{"compound": "polar orthorhombic (Pca21) HfO₂ with Mg on 6.25% of the cation sites and compensating vacancies on 3.12% of the O sites", "system": "unstressed, one Hf₃₀Mg₂O₆₂ SQS, +P to −P along the lowest unconstrained path located, 32 f.u. switched", "method": "HSE06 on r2SCAN+rVV10 geometries", "calculated E_gap (at the transition state) [eV]": 5.95}
{"compound": "the aqueous oxidation of the Ge-Si bond of Ge(SiH3)(OH)2-SiH3 (a cluster model of SiGe) by H2O2 with F⁻", "system": "3 further explicit waters, etchant at 1 mol/L, its parts already together, multistep oxidation", "method": "LC-ωPBE-D3(BJ)/SMD//B3LYP-D4", "remark": "this method missed its lab check", "reactant-complex free energy at 25 °C, referenced to the free reactants [kJ/mol]": 16.1, "Gibbs energy at 25 °C of intermediate 1 (bond not yet cleaved) with respect to the infinitely separated reactants [kJ/mol]": 21.7, "Gibbs energy of the second transition state relative to the separated reactants (Si-O forms, Ge-Si breaks and H transfer, 25 °C) [kJ/mol]": 65.5, "Gibbs energy of the second reaction intermediate referenced to the infinitely separated reactants (after bond scission, with no group in its place, 25 °C) [kJ/mol]": 34.7, "Gibbs energy ΔG of the Si–F bond-breaking transition state TS3 at 25 °C referenced to infinitely separated reactants [kJ/mol]": 88.3, "Gibbs energy of the third intermediate relative to the separated reactants (with the bond broken and nothing in its place, 25 °C) [kJ/mol]": 65.4}
{"compound": "HfO₂ (Pca2₁)", "system": "(011)-oriented film under +3% epitaxial (biaxial) strain, coherent switching by the shift-across (SA) path through Pbcm", "method": "r²SCAN", "remark": "not checked against measurements", "polarisation switching barrier [meV per formula unit]": 178.8, "half the switched polarization along c [μC/cm²]": 77.3}
{"compound": "bare α-Al2O3(0001)", "system": "surface Al atom (bonded to 5 O; 1.6 Å below the adsorbate-free surface's top heavy atom; one of 2 alike) beside intact adsorbed MoOCl4, coverage 0.73 per nm²", "method": "r2SCAN on r2SCAN+rVV10 geometries", "remark": "partly dissociated, with a bond stretched by over 18%; a bond of the surface opens", "Q_Bader of Al (ground state) [e]": 2.50, "final-state partial charge on Al from Bader analysis, including the charge of the core hole [e]": 2.96, "highest minus lowest initial-state Al 2p3/2 core-level shift (CLS) among like atoms [eV]": 0.17}